Simulation summary

At the a learned potential, on a structure that the potential relaxed and DFT didn't level, K2PbF4 (P21/c, No. 14) shows a volume by a learned potential, on a structure that it relaxed and DFT didn't of 19.17 Å³ per atom, a formation energy by a learned potential, on a structure that it relaxed and DFT didn't of -2.649 eV per atom and an energy above rivals by a learned potential, on a structure that it relaxed and DFT didn't of 32 meV per atom.